crystal, symmetry, case, theory, remark, result, expt.
CdFePBr, -, nanosheet, GGA-PBE, not the ground state, magnetization M 0.76 Bohr magnetons per atom, -
ordered TiS0.5Se1.5, -, "nanosheet, in the Sn2SSe3 lattice", RPBE, -, hole conductivity effective mass (directional harmonic mean) 0.250 m₀, -
L12 FePd3, -, +0.8% equibiaxial strain in (110), GGA-PBE, -, magnetization M 1.07 Bohr magnetons per atom, "unstrained FePd3 (Cu3Au type, Pm-3m): saturation moment per atom = 1.1 μB (polycrystal, atomically ordered, extrapolated to 0 K, magnetisation)"
hcp Cu, -, at 9 GPa, PET-OMAD-S (machine-learned potential), without LO-TO splitting, highest optical phonon frequency at Γ 289 cm⁻¹, -
Zr5WN6, C2/m, -, MACE-MPA-0 (machine-learned potential), -, enthalpy of formation -1.46 eV atom⁻¹, -
KLaHf2O6, Amm2, -, r2SCAN meta-GGA, without LO-TO splitting, highest optical phonon frequency at Γ 780 cm⁻¹, -
InGaAl2Sb4, P3m1, -2% equibiaxial strain in (0001), PET-MAD-S 1.6 (machine-learned potential), -, lowest zone-centre optic mode frequency (negative when imaginary) 31.32 cm⁻¹, -
Ti5C2N3, R-3m, -, GGA-PBEsol, -, theoretical energy gap 0.00 eV, -
EuS, Fm-3m, -, r2SCAN meta-GGA, -, average Fermi velocity 1.688 10⁵ m/s; maximum atom-resolved spin moment 6.501 μ_B, -
ordered Ta0.8Nb0.2C, P-6m2, -, GGA-PBE, -, density of states within about 0.2 eV of the Fermi energy 0.786 states/eV per atom, -
WSe2, -, sheet, GGA-PBEsol, -, average distance from each atom to its closest neighbor 2.525 Å; thickness between the outermost atoms 3.351 Å; cell parameter a 3.272 Å; mean bond length between the Se site and its 3 nearest neighbours 2.525 Å, -
InB3N4, P-43m, -, GW (G0W0@PBE), -, theoretical energy gap 4.56 eV, -
Ti3CN2, C2/m, -2% biaxial strain in the (001) plane, GGA-PBEsol, -, density of states within about 0.4 eV of the Fermi energy 0.335 states/eV per atom; strain energy 15.02 meV atom⁻¹; mean in-plane stress (negative in compression) -12.87 GPa, -
Sr2PbSnO6, P4/mmm, -, MACE-MPA-0 (machine-learned potential), -, lowest zone-centre optic mode frequency (negative when imaginary) -79.37 cm⁻¹, -
Bi7AsSe4, P3m1, -, GFN1-xTB (tight binding), -, cell volume per atom 27.3 Å³/atom, -
Ba2NiB6O12, R-3, -, PBE+U, -, cell volume per atom 11.8 Å³/atom, -
Al2GeGa5, P3m1, -, r2SCAN meta-GGA, -, density of states within about 0.2 eV of the Fermi energy 0.285 states/eV per atom, -
Co3InSnS2, R-3m, -1.5% equibiaxial strain in (11-20), HSE06 hybrid DFT, "doubtful: the step to a band edge, which was taken from another method's bands, may not hold here", theoretical Eg^dir 0.876 eV, -
ordered In1.5Al0.5O3, R3, -, GGA-PBE, -, cell parameter a 5.384 Å; c-axis length 14.25 Å; density ρ 6.509 g cm⁻³; average distance from each atom to its closest neighbor 2.018 Å; shortest bond length from Al to its first coordination sphere 1.939 Å; first-shell Al bond distance (max.) 2.007 Å, -
zincblende ZnS, F-43m, +1.6% uniaxial deformation along [001], PET-OMAD-S (machine-learned potential), -, lowest zone-centre optic mode frequency (negative when imaginary) 275.1 cm⁻¹, -
Ti8C5, R-3m, -0.75% equibiaxial strain in (0001), MACE-MPA-0 (machine-learned potential), -, cell volume per atom 12.3 Å³/atom, -
Ba2RuTaO6, P4/mmm, -, DFT-LDA, -, density of states within about 0.2 eV of the Fermi energy 0.391 states/eV per atom; spin polarisation in the vicinity of the Fermi level -5.91 %; maximum atom-resolved spin moment 0.394 μ_B, -
Fe2Ni2O, Cmmm, -, GGA-PBEsol, -, cell parameter a 6.170 Å; lattice parameter b 6.599 Å; c-axis length 2.595 Å; density ρ 7.703 g cm⁻³; average distance from each atom to its closest neighbor 1.966 Å; shortest bond length from Ni to its first coordination sphere 1.913 Å, -
InAlPAs, R3m, +2% biaxial strain in the (0001) plane, GGA-PBEsol, -, lowest zone-centre optic mode frequency (negative when imaginary) 68.19 cm⁻¹, -